Computed values

Compound; Space group; System; Theory; Remark; Enthalpy difference with respect to the R3m structure [meV per atom]
zinc silicon nitride; P3m1, trigonal; at p = 5 GPa; LAK; doubtful: it includes the strain energy of another functional's geometry; 10.10